Tc2Br8F [P-1] / r²SCAN+rVV10 / magnetisation μ0M: 0.19 T / spin polarization at the Fermi level: 100 %
BaSrRhGa [R3m] / r²SCAN+rVV10 (remark: metallic, and in good metals electrons carry most of the heat) / B/G ratio: 3.59 / speed of sound (longitudinal): 2.68 km/s / shear wave velocity: 1.21 km/s / mean sound speed: 1.36 km/s / Debye temperature: 125 K / lower limit of lattice thermal conductivity: 0.27 W/mK
KNbOCl4 [C2] / r²SCAN+rVV10 / formation enthalpy: -2.11 eV per atom
NaMn3Br8 [C2/m] / HSE06 / theoretical Eg (one spin channel): 4.13 eV
TmNiSi2 [Cmcm] / r2SCAN / average interband ε₂ between 800 and 2500 nm: 22
La2CrC2 [C2/m] / r2SCAN / product of resistivity and electron mean free path along the least favourable axis: 98.4 ×10⁻¹⁶ Ω m²
NbCr3Ga2C2 [P3m1] / r2SCAN / n(Ga 4p) per atom summed over filled states: 2.2 / centre of gravity of the occupied Ga 4p states with respect to the Fermi energy: -3.22 eV / n(C 2p) per atom summed over filled states: 3.3 / centre of gravity of the occupied C 2p states with respect to the Fermi energy: -4.55 eV
CoSn3(PO4)4 [Pm] / r²SCAN+U / electron effective mass along b: 0.49 m_e / effective mass of conduction electrons along a direction inclined 2° to the reciprocal lattice vector a*: 1.6 m_e / me* at 2° from c: 1.9 m_e
La6GeP2Te3 [C2/m] / r²SCAN+rVV10 / formation enthalpy: -1.78 eV per atom
Rb3VO3S [P21/m] / r2SCAN / Bader partial charge averaged over Rb sites: 0.85 e / Bader partial charge averaged over V sites: 2.09 e / Bader partial charge averaged over O sites: -1.13 e / Bader partial charge averaged over S sites: -1.23 e
C7H3Cl2NO [P-1] / r²SCAN+rVV10 / formation enthalpy: -0.11 eV per atom
MgV3(P2O7)2 [P21/c] / HSE06 / theoretical Eg^dir: 3.62 eV